Within r²SCAN+U, VO2 (C2/m, no. 12) is found to have a density of 3.35 g/cm³ and an energy above competing phases of 93 meV/atom. As measured, VO2 (P21/c) has a density of 4.654 g/cm³.
Gd2AuO3F (P3m1) was studied in DFT (r2SCAN), where its density equals 8.62 g/cm³, its energy above competing phases equals 85 meV/atom and its cohesive energy equals 6.04 eV/atom.
Within DFT (r2SCAN), CeLi2O3 (C2/m, no. 12) is found to have a density of 4.70 g/cm³, an energy above competing phases of 134 meV/atom and a cohesive energy of 5.32 eV/atom.
VPbCs2I6 (P2_1/c, no. 14) was studied in DFT-PBE, where its density equals 4.83 g/cm³ and its cohesive energy equals 2.70 eV/atom.
Within DFT (r2SCAN), AgLiF4 (C2/c, no. 15) is found to have a density of 4.42 g/cm³, an energy above competing phases of -49 meV/atom and a cohesive energy of 3.22 eV/atom.
NbTiC2 (R-3m, no. 166) was studied in DFT (r2SCAN), where its density equals 6.39 g/cm³, its energy above competing phases equals 0 meV/atom, its cohesive energy equals 7.43 eV/atom and its states at Fermi level equals 0.30 per eV per atom.
PtRb2As2 (Cmcm, no. 63) was studied in hybrid DFT (HSE06), where its density equals 5.63 g/cm³ and its energy above competing phases equals 240 meV/atom.
TaCs3S4 (I-43m, no. 217) was studied in r²SCAN+rVV10, where its density equals 4.06 g/cm³, its energy above competing phases equals 69 meV/atom and its cohesive energy equals 4.35 eV/atom.
Within r²SCAN+rVV10, rock-salt MnTe is found to have a density of 6.23 g/cm³, an energy above competing phases of 57 meV/atom and a cohesive energy of 3.49 eV/atom. Experimentally, MnTe (P63/mmc) has a cohesive energy of 585 kJ/mol, or 3.03 eV per atom (heats of formation). Experimentally, MnTe (α, NiAs type, P63/mmc) has a density of 6.08 g/cm³ (293 K, X-ray unit cell volume).
Within DFT (r2SCAN), Be2Os4Si3 (R-3m, no. 166) is found to have a density of 12.44 g/cm³, an energy above competing phases of 217 meV/atom, a cohesive energy of 6.22 eV/atom and a states at Fermi level of 0.39 per eV per atom.
Within r²SCAN+U, Ni3K2F12 (P-4m2, no. 115) is found to have a density of 3.46 g/cm³, an energy above competing phases of 113 meV/atom and a states at Fermi level of 0.46 per eV per atom.
Rh4BaB4 (P4_2/n, no. 86) was studied in DFT-PBE, where its density equals 8.19 g/cm³, its cohesive energy equals 5.94 eV/atom and its states at Fermi level equals 0.55 per eV per atom.